First-principles data

We ran r²SCAN+rVV10 on polar orthorhombic (Pca21) HfO2 with Lu on 6.25% of the cation sites and compensating vacancies on 1.56% of the O sites ((001) film at +2% biaxial strain, one quasi-random Hf30Lu2O63 cell) and found that its average Bader charge of Lu is 2.21 e, its average Bader charge of Hf is 2.73 e and its average Bader charge of O is -1.37 e.